With PET-MAD-S 1.6+D3(BJ) (machine-learned potential), we obtain for Na3TeF (Pm-3m) (+1.5% biaxial strain in the (001) plane) a cell volume per atom of 19.8 A^3/atom. Calculations on UCu5 (F-43m) with GGA-PBEsol yield a density of states N(E) averaged over approximately E_F ± 0.2 eV of 3.591 states/eV per atom. Calculations on a 2D sheet of SnMgSSe (+2.25% biaxial strain in its plane) with PET-OMat-S (machine-learned potential) yield an energy difference ΔE with respect to the unstrained lattice of 10.18 meV/atom and a mean in-plane stress (σ_xx + σ_yy)/2 (negative in compression) of 1.919 N/m. With DD-PBE0, we obtain for Ba3SiS4O (R3m, rhombohedral) (at 1.5 GPa) a calculated direct band gap of 4.482 eV. Calculations on Al8N2P4SbAs (Fmm2, orthorhombic) (+4.5% uniaxial strain along [001], other dimensions held) with HSE yield a calculated direct band gap of 0.650 eV. With r²SCAN, we obtain for Bi2O2S (Pnnm) (+1% biaxial strain in the (100) plane) an electron effective mass m* of 0.22 m₀. With SevenNet-l3i5 (machine-learned potential), we obtain for Nb4Ga2GeC (P-3m1, trigonal) (remark: doubtful: it relaxed to a cell whose proportions differ from the given one's by over 8%) a lowest zone-center optical phonon frequency (negative if imaginary) of 68.23 cm^-1. With GGA-PBEsol, we obtain for CsRb2CdF5 (Immm, orthorhombic) a 50th-percentile optical transition energy of 13.47 eV.